Simulation summary

We ran r2SCAN on cubic Ca4MgPt (#216) and found that its V/N is 31.1 Å³/atom. We ran r2SCAN on Nb6NiGa2 (P-62m) and found that its reflectance at 450 nm is 53 %, its reflectance at 550 nm is 56 %, its reflectance at 633 nm is 58 % and its reflectance at 650 nm is 57 %. We ran r2SCAN on the 119Sn Mössbauer resonance in hexagonal Sr2AuZnSn2 (#187) and found that its average isomer shift relative to CaSnO3 or SnO2 is 1.81 mm/s. When Rh2PdPt3 (P4/mmm) is calculated with r2SCAN, the reflectance at 450 nm is 74 %, the reflectance at 550 nm is 77 %, the reflectance at 633 nm is 79 % and the reflectance at 650 nm is 79 %. When Rb8Ni3O8 (C2/m) is calculated with r²SCAN+U, the avg. Bader charge (Rb) is 0.83 e, the avg. Bader charge (Ni) is 0.99 e and the avg. Bader charge (O) is -1.20 e. We ran r2SCAN on tetragonal FeCoIr2 (#119) and found that its number of electrons in occupied 3d states per Fe atom is 6.6, its Fe 3d-band center vs. E_F (occupied states) is -3.28 eV, its number of electrons in occupied 3d states per Co atom is 7.7, its Co 3d-band center vs. E_F (occupied states) is -2.48 eV, its number of electrons in occupied 5d states per Ir atom is 8.0 and its Ir 5d-band center vs. E_F (occupied states) is -3.72 eV. When TaNiPtCu (I-4m2) is calculated with r2SCAN, the average interband ε₂ between 800 and 2500 nm is 34. We ran r2SCAN on hexagonal EuCuAs (#194) and found that its average interband ε₂ between 800 and 2500 nm is 7.9. We ran r2SCAN on monoclinic Sr3In4Ga2 (#12) and found that its second-order elastic constant C11 is 74.1 GPa, its second-order elastic constant C12 is 24.5 GPa, its second-order elastic constant C13 is 15.4 GPa, its second-order elastic constant C22 is 87.9 GPa, its second-order elastic constant C23 is 26.3 GPa and its second-order elastic constant C33 is 69.0 GPa. When orthorhombic RbSrInO3 (#63) is calculated with HSE06, the theoretical bandgap energy is 3.55 eV. When trigonal SrCaPd2Zn2 (#164) is calculated with r2SCAN, the minimum Pd–Zn interatomic distance is 2.53 Å, the minimum Ca–Zn interatomic distance is 3.12 Å and the minimum Sr–Pd interatomic distance is 3.36 Å. We ran r²SCAN+rVV10 on tetragonal Gd2ZnSb4 (#115) and found that its V/N is 26.2 Å³/atom. When cubic TiV2Al (#216) is calculated with r2SCAN, the number of electrons in occupied 3d states per Ti atom is 2.9, the Ti 3d-band center vs. E_F (occupied states) is -1.52 eV, the number of electrons in occupied 3d states per V atom is 3.9, the V 3d-band center vs. E_F (occupied states) is -1.22 eV, the number of electrons in occupied 3p states per Al atom is 2.7 and the Al 3p-band center vs. E_F (occupied states) is -2.42 eV. We ran r²SCAN+rVV10 on monoclinic Co(IO3)2·4H2O (#14) and found that its depth of the opposite-spin VBM below the overall VBM is 0.72 eV and its spin splitting between the conduction band edges is 0.50 eV. When cubic Sc6Ga2ON (#225) is calculated with r2SCAN, the L* value is 76, the a* is 3, the CIELAB b* is -4 and the C*_ab is 5. When Ba2CrS3 (Pnma) is calculated with HSE06, the theoretical bandgap energy is 1.06 eV.